Calculated properties

Compound & Space group & Method & Result \\
\hline
Ca5BiP2 & I4/mcm & r²SCAN+rVV10 shifted to the HSE06 gap & refractive index at 589 nm (across c) 3.29; refractive index at 589 nm (along c) 3.22 \\
VMnFe4Si2 & R-3m & r²SCAN+SOC & orbital moments (spins along c, Mn) 0.014 μB; orbital moments (spins along a, Mn) 0.016 μB \\
Cu4P3Se4 & P-1 & GW (G₀W₀@r²SCAN) & computed band gap 1.62 eV \\
Fe3NiIr4 & I4/mmm & r2SCAN meta-GGA & quadrupole coupling size (Ir) 223 MHz; highest NQR line (Ir) 114 MHz \\